DFT results

cubic Ru [Im-3m, No. 229] by DFT-PBEsol => density of states within about 0.2 eV of the Fermi level 1.900 states/eV per atom, mean Fermi velocity 3.810 10⁵ m/s
trigonal ordered Mg0.5Zn0.5Te [P3m1, No. 156], (0001) plane strained biaxially by -1.2% by PBE+D3 => mean electron effective mass 0.13 m_e
monoclinic Cu5In3O4 [Cm, No. 8], (010) plane strained biaxially by -1% by DFT-PBEsol => lattice constant a 5.849 Å, lattice constant b 6.254 Å, lattice constant c 10.14 Å, density 6.503 g/cm³, mean distance to the nearest neighbour 1.914 Å, shortest distance from O to its first shell of neighbours 1.779 Å
trigonal AgAuB2C2 [P-3m1, No. 164], (0001) plane strained biaxially by -2% by r2SCAN+rVV10 => density of states within about 0.2 eV of the Fermi level 0.225 states/eV per atom